| compound | system | method | remark | Hf 4f7/2 binding energy (referenced to the vacuum level of the adsorbate-free surface, calibrated to one measured line) [eV] |
|---|---|---|---|---|
| non-crystalline HfO2 carrying 6.7 OH per nm² of surface | surface Hf atom (bonded to 6 O, and to Cl of the adsorbate; 3.2 Å below the adsorbate-free surface's top heavy atom) beside reacted SiMeCl3 (split into CH3Cl2Si (on O) and Cl (on Hf)), coverage 0.84 per nm² | PBEsol ΔSCF on r²SCAN+rVV10 geometries | its lab check passed, but had no case like this; one small patch, and a learned potential made the glass; its calibration, in a metal, may not carry over; other products may be lower; less sure for a transition metal in a compound | 20.44 |